Simulation summary

ZrMo$_2$O$_8$ (zirconium molybdate) (space group C2/m), niobium at the molybdenum position (NbMo)
functional: r2SCAN+rVV10 with HSE06 band edges
ZPL position for electron capture by a center of charge 0: 3.15 eV
lattice relaxation energy for electron capture by the 0 charge state: 1.15 eV
average vibrational quantum for electron capture by a centre of charge 0: 76 meV
lower-bound estimate of the Huang–Rhys parameter S for electron trapping in charge state 0: 15.1
classical barrier for nonradiative electron capture in the 0 charge state: 0.87 eV
vertical emission energy for radiative electron capture by the 0 state: 2.00 eV